DFT results

| Compound | Space group | System | Functional | Remark | Result |
|---|---|---|---|---|---|
| one F atom replacing one O atom in a-InGaZnO4 at a reduced density of 4.75 g/cm³ | - | threefold O site in the pristine host with Ga at 1.82 Å and In at 2.06 and 2.11 Å, EF = EC, ½F2 and ½O2 as references | HSE06 hybrid DFT | a learned potential made the glass; not checked against measurements; one site in one model | formation energy (charge +1) -0.57 eV |
| ZrCp(NMe2)3 adsorbed on Si(111), with one H on each top Si atom | - | non-dissociative adsorption, θ = 0.87 nm⁻² | r²SCAN+rVV10 | not checked against measurements | adsorption energy (negative if bound) -0.58 eV |
| alpha-quartz SiO2 | P3221 | Zr substituting for Si, charge state 0 | r2SCAN meta-GGA | such values missed their lab check | initial-state O 1s binding-energy shift from the perfect crystal (mean over 4 atoms 1.9 Å from the defect's centre) -0.40 eV; initial-state O 1s binding-energy shift from the perfect crystal (one atom 3.4 Å from the defect's centre) 0.18 eV; initial-state O 1s binding-energy shift from the perfect crystal (one atom 3.5 Å from the defect's centre, the lower in value of 2 sorts there) 0.09 eV; initial-state O 1s binding-energy shift from the perfect crystal (one atom 3.5 Å from the defect's centre, the higher in value of 2 sorts there) 0.17 eV; initial-state O 1s binding-energy shift from the perfect crystal (mean over 2 atoms 3.6 Å from the defect's centre, the lower in value of 2 sorts there) -0.02 eV; initial-state O 1s binding-energy shift from the perfect crystal (one atom 3.6 Å from the defect's centre, the higher in value of 2 sorts there) 0.07 eV |
| MgO | - | defect pair of a H interstitial defect and an O-site vacancy, charge +1, Oh symmetry | r2SCAN meta-GGA | the H fills the vacancy | mean distance from H to 6 Mg neighbours (for the defect's H) 2.201 Å; net spin moment 0 μB |
| Ru-on-Ru(0001) thermal ALD (precursor: Ru(C5H5)(CO)2(CH3), reactant: CH3CH(CH3)OH) | - | doses: 10 Pa for 2 s then 100 Pa for 10 s, with 5 s purges | a mean-field microkinetic model on optB88-vdW//rev-vdW-DF2 (worse than guessing on published processes) | this model missed its lab check; the model has no sink for the precursor's carbon, so any that stays limits growth; no growth of Ru, with solid C favoured; that may be false, as this functional puts deposition too far uphill | net Ru growth per cycle (100 °C) 0.00 atoms/nm²; net Ru growth per cycle (200 °C) 0.00 atoms/nm²; net Ru growth per cycle (300 °C) 0.00 atoms/nm²; net Ru growth per cycle (400 °C) 0.00 atoms/nm² |
| m-HfO2 | - | defect pair of a N interstitial defect and a N interstitial defect, charge -1, spin 1/2, about Ci symmetry, nucleus: O with 4 Hf at 2.15 to 2.26 Å, 4.54 Å from the atom with the most spin, mean of 2 alike | r²SCAN on HSE06 geometries | - | quadrupole coupling eQVzz/h of ¹⁷O -0.77 MHz; net spin on the atom (in its Voronoi cell) 0.003 electrons |
| amorphous indium gallium zinc oxide with an atomic ratio of In:Ga:Zn = 4:1:1 | - | In atom (bonded to 5 O; to 6 O without the defect; 2.81 Å from the defect) at interstitial H (charge +1; as a hydroxyl; nearest metals In at 2.4 Å, In at 2.8 Å, In at 2.8 Å, In at 2.9 Å and Ga at 3.0 Å) | LAK on r²SCAN geometries | such values missed their lab check, which had only other elements; a learned potential made the glass | quadrupole coupling C_Q of ¹¹⁵In 357 MHz |
| pre-reaction complex of the gas-phase ligand exchange WCl5 + Zn(C2H5)2 → W(C2H5)Cl4 + Zn(C2H5)Cl | - | doublet spin state | r²SCAN-D4//ωB97X-D3(BJ) | not checked against measurements; strong spin-orbit coupling is left out | enthalpy at 298 K relative to the separated reactants -23.4 kJ/mol |
| MoO2Cl2* → MoO2Cl* + Cl* on Mo(110) precovered with 5.3 H/nm² | - | cell cross-section 1.12 nm^2 | r²SCAN+rVV10//rev-vdW-DF2 | the same calculation in rev-vdW-DF2 missed its lab check on clean surfaces' barriers; it may split as it lands | activation barrier from the adsorbed reactant 0.43 eV |
| c-BN | - | defect pair of C substituting for N and Be substituting for B, charge state 0, C_3v symmetry | HSE06 at r²SCAN's lattice | - | mean distance from C to 3 B neighbours (for the defect's C) 1.552 Å; mean distance from Be to 3 N neighbours (for the defect's Be) 1.583 Å |
| gas-phase reaction TaO(OiPr)3 → Ta(O)H(OiPr)2 + Me2CO | - | - | CCSD(T)//PBE0-D3(BJ) | not checked against measurements | reaction enthalpy at 298 K 208.7 kJ/mol |
| [Cr(NH3)3(OH)(H2O)2]²⁺(aq) | - | octahedral, spin multiplicity 4 | B3LYP-D4/C-PCM with no outer waters | - | shortest bond length from Cr to ammonia 2.067 Å; longest bond length from Cr to ammonia 2.093 Å; bond length from Cr to hydroxide 1.873 Å; shortest bond length from Cr to water 2.074 Å; longest bond length from Cr to water 2.097 Å |
| InGaZnO4:Nb (R3m, 25% substitution on the Zn site, [Nb] = 3.1×10²¹ cm⁻³) | - | crystalline, Ga and Zn in distinct layers, ordered neutral dopants, lattice constants fixed at pristine r2SCAN values, SOC neglected | r2SCAN meta-GGA | not checked against measurements; the valence band edge is ill-defined | shift on doping of the fourth-lowest level into which the valence band edge splits (majority spin) -0.496 eV; spectral weight of the fourth-lowest level into which the valence band edge splits (majority spin) 31 %; shift on doping of the fifth-lowest level into which the valence band edge splits (majority spin) 5.006 eV; spectral weight of the fifth-lowest level into which the valence band edge splits (majority spin) 14 % |
| Y,F-codoped polar orthorhombic HfO2 (Pca2₁) with Y on 6.25% of cation sites and F on 3.12% of anion sites | - | zero external stress, one special quasi-random Hf30Y2O62F2 cell, domain-wall-free switching with interchange of the spacer and polar layers | r²SCAN+rVV10 | another path to the same state is lower | volume per cation site (at the transition state) 35.53 Å³; calculated band gap (at the transition state) 5.4 eV |
| cluster of 2 Al atoms on a WSe2 monolayer | - | putative global minimum, unreacted with the surface | r²SCAN+rVV10 | this method missed its lab check | energy per atom relative to the bulk metal 2.33 eV; binding energy per atom against free atoms (positive if bound) 1.41 eV |
| gas-phase ion-pair formation e⁻ + MgH(OiPr) → Mg(OiPr)⁺ (rearranged) + H⁻ + e⁻ | - | - | ωB97M-V//ωB97X-D3(BJ) | not checked against measurements | thermochemical threshold energy at 0 K 9.33 eV |
| cubic AuAl2 | Fm-3m | Al_Au-V_Au pair | RPBE | the same calculation in r2SCAN missed its lab check on diffusion in compounds | effective formation energy (stoichiometric crystal at 300 °C) 2.94 eV |
| zircon-type ZrSiO4 | - | Zr-site vacancy, charge +1, spin 1/2, about C1 symmetry, nucleus: Si with 4 O at 1.62 to 1.63 Å, 3.47 Å from the atom with the most spin | HSE06 hybrid DFT | the state is in doubt; the isotropic part lacks core polarization | isotropic ²⁹Si hyperfine coupling a 0.93 MHz; axial ²⁹Si hyperfine coupling b (A∥ = a + 2b) -0.38 MHz |
| Al0.75Sc0.25N (wurtzite), Zn content 4.17% and Hf content 4.17% of cation sites | - | zero external stress, random alloy modelled by one Al32Sc12Hf2Zn2N48 SQS | r²SCAN+rVV10 | the same calculation in HSE06 missed its lab check | calculated band gap (counting any defect levels) 3.2 eV |
| clean (0001)-oriented α-Al2O3 surface | - | F atom (bonded to Al of the surface) of reacted CF2 (split into CF (on Al and O) and F (on Al)), adsorption density 0.73 nm⁻² | r²SCAN ΔSCF on r²SCAN+rVV10 geometries | its lab check passed, but had no case like this; other products may be lower | core-level F 1s binding energy (from the vacuum level of the adsorbate-free surface, calibrated to one measured line) 689.67 eV |
| C interstitial inside the layer of free-standing monolayer 2H-MoS2 | - | - | rev-vdW-DF2 | the same atoms are lower as another defect; not checked against measurements | formation energy when neutral (from graphite) 4.70 eV |
| amorphous Si3N4, surface groups: 4.3 NH2/nm² + 4.3 NH/nm² | - | reaction N-H* + Ru(tmm)(CO)3 → N-Ru(CO)3(tmm·H)* (Ru(tmm)(CO)3 = tricarbonyl(trimethylenemethane)ruthenium) at a full inhibitor layer of acetic acid (bound by AcOH + NH2* → C2H3O2* + NH3; 4.3 per nm²), less one molecule per cell,, simulation cell cross-section 1.16 nm² | rev-vdW-DF2//r²SCAN+rVV10 | not checked against measurements; from a constrained structure, not a true saddle; its edge-sharing tetrahedra may be unusually reactive; one patch of a glass that a learned potential made; the slab has a lower form; the true top may be higher | transition-state energy (relative to the separated reactants) 0.95 eV; activation barrier (from the adsorbed state) 1.49 eV; shift of the transition-state energy by the inhibitor (inhibited less uninhibited surface, each at its best site) 0.56 eV |
| surface step cyclo[CH(SiH2)CHCHCHCH]* → (Cp)* + SiH2* on the Ru/Si-terminated CsCl-type RuSi(110) surface | - | - | optB88-vdW//rev-vdW-DF2 | not checked against measurements | reaction energy (each species adsorbed separately) 0.50 eV |
| amorphous silicon oxycarbide with 9% C and without H, containing one interstitial La atom | - | charge state q = 0, lowest-energy site per supercell, averaged over supercells | r²SCAN+rVV10 on r²SCAN geometries | not checked against measurements; the glass is a bond-switching model | solution energy (against bulk La) -0.90 eV; solution energy (against a free La atom) -5.12 eV |
| the Al adatom on fcc Al(111) | - | ideal cut | r²SCAN + transition-state theory with r²SCAN vibrations | this method missed its lab check; the barrier is too low for transition-state theory | log10 of the defect's own diffusion coefficient in cm²/s at 300 °C -3.3; log10 of the surface mass-transport diffusivity δD in cm³/s at 100 °C -23.6; log10 of the surface mass-transport diffusivity δD in cm³/s at 300 °C -18.8; log10 of the surface mass-transport diffusivity δD in cm³/s at 400 °C -17.5 |
| reaction Al(C2H5)2(acac)* → Al(C2H5)(acac)* + C2H5* on Al-terminated RuAl(100) | - | acac: acetylacetonate | optB88-vdW//rev-vdW-DF2 | the same calculation in rev-vdW-DF2 missed its lab check | activation barrier from the adsorbed reactant 0.57 eV; energy of the transition state relative to the gas-phase reactant -2.34 eV |
| EtCp-covered CoAl(110) with Al/Co termination | - | cell cross-section 1.6 nm^2 | rev-vdW-DF2 | not checked against measurements | mean formation energy per adsorbate (0.6 per nm², against CH4(g) and H2(g)) 5.54 eV; mean formation energy per adsorbate (1.3 per nm², against CH4(g) and H2(g)) 5.55 eV; mean formation energy per adsorbate (1.9 per nm², against CH4(g) and H2(g)) 5.61 eV; mean formation energy per adsorbate (2.5 per nm², against CH4(g) and H2(g)) 5.69 eV; mean formation energy per adsorbate (4.4 per nm², against CH4(g) and H2(g)) 6.27 eV |
| dissociation of adsorbed cyclo[CH2CHCHCHCHCH] into adsorbed C6H6 and H on the Rh(211) surface | - | - | rev-vdW-DF2 | this method missed its lab check | activation barrier from the adsorbed reactant 0.38 eV |
| the gas-phase reaction WCl5 + SiH(OSiH3)3 → W(Si(OSiH3)3)Cl4 + HCl | - | second reactant: a molecular model of a hydride; surface modeled: silica | ωB97X-D3(BJ) | another of the model's groups binds in the highest saddle, which may lie too low | activation entropy at 298 K and 1 bar (from separated reactants, doublet path) -199.6 J/(mol K); zero-point contribution to the activation enthalpy (from separated reactants, doublet path) -1.1 kJ/mol |
| rutile phase of TiO2 | - | (101) film strained 50% of the way to the lattice of WO2, space group P1, the ideal rutile cell's axes | PBEsol on r²SCAN+rVV10 geometries | this method missed its lab check; its symmetry isn't settled | optical permittivity along a 6.78; optical permittivity along b 6.96; optical permittivity along c 8.66 |
| electron-induced loss of a singly charged bromine cation from gas-phase InClBr2 leaving neutral InClBr and 2 free electrons | - | - | CCSD(T)//ωB97X-D3(BJ) | not checked against measurements | thermochemical threshold energy at 0 K 14.84 eV |
| gas-phase electron-impact dissociative ionization e + PtI2 → PtI⁺ + I + 2e | - | - | CCSD(T)//ωB97X-D3(BJ) | not checked against measurements; includes a large, rough spin-orbit shift | thermochemical threshold energy at 0 K 11.33 eV |